Calculated properties

CaCuSr2 in #99 was studied in r2SCAN, where its phonon-limited resistivity at 300 K equals 21.6 μΩ cm.